We ran r2SCAN on r2SCAN+rVV10 geometries on the reaction B-O + CH3OH → B-OCH3 + H-O of one molecule with one B-O bond in borophosphosilicate glass with three B and two P to 14 Si (modelled as Si28B6P4O75) (at one 1.35 Å bond picked as typical, with the attacked B bonded to 3 O, and the leaving O to 1 B and 1 Si at an angle of 149° to the bond) (remark: the same calculation in r2SCAN+rVV10 missed its lab check on reaction energies; the glass is a bond-switching model; the attacked bond doesn't fully break; the energy may include a settling of the glass) and found that its reaction energy (from the free gas and the empty glass, negative if favourable) is 0.37 eV. We ran r2SCAN+rVV10 with HSE06 band edges on the Ti_Al defect in GaAlSb2 in P-4m2 (chemically ordered alloy) (remark: this method missed its lab check on levels) and found that its zero phonon line (electron capture at charge +1) is 0.78 eV, its relaxation energy (electron capture at charge +1) is 0.07 eV and its emission width at 300 K (electron capture at charge +1) is 0.14 eV. We ran PBEsol ΔSCF on r2SCAN+rVV10 geometries on a surface Hf atom (bonded to 6 O and H; 1.7 Å below the adsorbate-free surface's top heavy atom; one of 2 alike) beside intact adsorbed SiH2(NMe2)2 on hydroxylated (-111) surface of monoclinic HfO2 with 2.3 terminal and 2.3 bridging OH groups per nm² (at a coverage of 0.76/nm²) (remark: its lab check passed, but had no case like this; a bond of the surface opens; less sure for a transition metal in a compound) and found that its core-level Hf 4f7/2 binding-energy shift (relative to the substrate's own line) is -0.02 eV. We ran r2SCAN on the O atom (of those within 4 Å) whose 1s level changes most at an O vacancy (charge 0) in In-Zn-O in the amorphous phase (In:Zn at. ratio 1:5) (remark: such values missed their lab check; a learned potential made the glass; some sites may ionize in a larger cell; some sites include a lasting rearrangement of the glass) and found that its size of the quadrupole coupling C_Q of ¹⁷O (mean over 24 sites) is 2.42 MHz, its size of the quadrupole coupling C_Q of ¹⁷O (lowest of 24 sites) is 0.81 MHz, its size of the quadrupole coupling C_Q of ¹⁷O (highest of 24 sites) is 4.25 MHz, its scatter (1σ) of the size of the quadrupole coupling C_Q of ¹⁷O (over 24 sites) is 1.05 MHz, its size of the quadrupole coupling C_Q of ¹⁷O (mean over the 9 sites where it's bonded to 1 In and 3 Zn) is 2.23 MHz and its size of the quadrupole coupling C_Q of ¹⁷O (mean over the 8 sites where it's bonded to 4 Zn) is 2.37 MHz. When tetragonal (P42/nmc) HfO2 with Y on 6.25% of the cation sites and W on 3.12% of the cation sites (stress-free, one quasi-random Hf29Y2WO64 cell) is calculated with r2SCAN (remark: the same calculation in r2SCAN+rVV10 missed its lab check; the tetragonal cell is distorted, and is tetragonal only on average; functionals disagree widely), the mean static permittivity (at fixed strain) is 56.5, the lowest principal static permittivity (at fixed strain) is 20.1, the middle principal static permittivity (at fixed strain) is 55.4 and the highest principal static permittivity (at fixed strain) is 94.1. When gaseous WBr2F3 is calculated with ωB97M-V//ωB97X-D3(BJ), the ground-state spin multiplicity is 2. When the O_i defect in zinc(II) oxide (ZnO) (net spin moment: 1 μB for charge +1, 0 μB for charge 0) is calculated with HISS (remark: such barriers missed their lab check, and real ones can be far lower), the classical capture barrier from the configuration-coordinate curves (electron capture at charge +1) is 0.14 eV, the Marcus capture barrier (electron capture at charge +1) is 0.22 eV, the classical capture barrier from the configuration-coordinate curves (hole capture at charge 0) is 0.01 eV and the Marcus capture barrier (hole capture at charge 0) is 0.02 eV. We ran HSE06 on a Ga atom (bonded to 2 N at 1.95 to 1.99 Å and 1 O at 2.22 Å; bonded to the added O; 0.6 Å into the GaN from the interface at the Ga face (0001) of GaN) at an N vacancy with added O (charge 0; spin moment 1 μB; 1.4 Å into the GaN from the interface at the Ga face (0001) of GaN) in a stack of GaN/SiO2 heterostructure formed on the polar surfaces of GaN (remark: one small model of the interface) and found that its intrinsic-atomic-orbital (IAO) charge of Ga (ground state) is 0.70 e. When an O atom (bonded to 3 Ga at 1.83 to 1.86 Å) in amorphous In-Ga oxide (In:Ga = 1:5) (defect-free, quenched sample 8) is calculated with HSE06 on r2SCAN geometries (remark: such values missed their lab check; a learned potential made the glass), the quadrupole coupling C_Q of ¹⁷O is 5.30 MHz. When the surface step Al(CH3)2Cl* + ZrBr4* → Al(CH3)2BrCl* + ZrBr3* at the Al-terminated (110) facet of D0_23-type ZrAl3 is calculated with rev-vdW-DF2 (remark: the saddle is only one stage's, and another may be higher; a much lower path may exist; DFT didn't follow the whole path), the Zr-Br distance in the transition state (breaking bond) is 2.71 Å, the Al-Br distance in the transition state (forming bond) is 3.14 Å, the magnitude of the transition state's imaginary frequency (rigid slab) is 143 cm-1, the net Bader charge on the adsorbate in the transition state is -1.26 e and the zero-point correction to the forward barrier is 0.01 eV. We ran r2SCAN on an O atom (bonded to 4 In; 2.85 Å from the defect) at an O vacancy holding one H (charge -1; as H on metal; the missing O was bonded to 3 In and 1 Ga; nearest metals Ga at 1.9 Å, In at 2.4 Å, In at 2.6 Å, In at 2.7 Å and In at 3.1 Å) in In-Ga-O in the amorphous phase (In:Ga at. ratio 1:1) (remark: such values missed their lab check; a learned potential made the glass; it may ionize in a larger cell; metals trap two of the electrons, and in HSE06 such forms are almost never as stable as charge +1; includes a lasting rearrangement of the glass) and found that its quadrupole coupling C_Q of ¹⁷O is -2.42 MHz and its field-gradient asymmetry η is 0.73. We ran RPBE at r2SCAN's lattice on the F_i–O_F pair in calcium difluoride (CaF2) in Fm-3m (charge 0, C3v symmetry, local vibrational mode: the only one found about its light atoms, mainly a stretch of F-O) (remark: the ground state's spin is unsure; the defect has a further local mode, which wasn't calculated) and found that its harmonic wavenumber is 849 cm-1. When the band of the Ge-H stretch of GeH bonded to three Ge (one mode per cell) beside the reacting site before the step SiH4(g) → SiH3* + H* (at two bonded surface atoms (bare Ge and bare Ge)) on otherwise H-covered Ge(110) (1.4 nm² cell) is calculated with PBEsol, the harmonic wavenumber is 1958 cm-1. We ran PBEsol on NbN in Fm-3m (in tension along [221], other stresses relaxed) (remark: in r2SCAN the structure is unstable, or nearly so, even before it's strained) and found that its true tensile stress (at 1% tensile strain) is 2.12 GPa, its true tensile stress (at 2.5% tensile strain) is 5.62 GPa, its true tensile stress (at 5% tensile strain) is 11.2 GPa, its true tensile stress (at 7.5% tensile strain) is 15.5 GPa, its true tensile stress (at 10% tensile strain) is 16.0 GPa and its true tensile stress (at 11.2% tensile strain) is 16.2 GPa. When In adatom on freestanding pristine 1H-WSe2 monolayer, biaxially stretched by 2% (relaxed adsorption geometry) is calculated with r2SCAN+rVV10 (remark: the spin state depends on the k-mesh), the Hirshfeld moment of In is 0.00 μB and the net spin moment is 1 μB. When the gas-phase dissociative ionization e⁻ + BMe2(dmp) → BMe2 + dmp⁺ (rearranged) + 2 e⁻ (dmp: 3-dimethylaminopropyl) is calculated with ωB97M-V//ωB97X-D3(BJ) (remark: not checked against measurements), the thermochemical threshold energy at 0 K is 9.91 eV.